DFT results

We ran HSE06 on an Y–Si defect pair (Y_Ge–Si_Ge) in quartz-type germanium oxide (charge 0, spin 1/2, about C1 symmetry, nucleus: Ge with 4 O at 1.73 to 1.80 Å, 1.8 Å from the atom with the most spin) (remark: a lower, rearranged state exists; the isotropic part lacks core polarization) and found that its ⁷³Ge A-tensor principal component with the smallest absolute value is 19.7 MHz, its intermediate-magnitude principal value of the ⁷³Ge hyperfine tensor is 19.9 MHz and its ⁷³Ge A-tensor eigenvalue of largest magnitude is 21.1 MHz.
We ran HSE06 on a H–vacancy defect pair (H_i–Va_Ge) in diamond-cubic germanium (at the measured lattice, charge -2, spin 1/2, about Cs symmetry, nucleus: Ge with 4 Ge at 2.45 to 2.46 Å, 4.31 Å from the atom with the most spin, mean of 2 alike) (remark: probably depends on the cell's size; sensitive to the k-mesh; the isotropic part lacks core polarization) and found that its ⁷³Ge A-tensor principal component with the smallest absolute value is -2.93 MHz, its intermediate-magnitude principal value of the ⁷³Ge hyperfine tensor is -2.99 MHz and its ⁷³Ge A-tensor eigenvalue of largest magnitude is -6.11 MHz.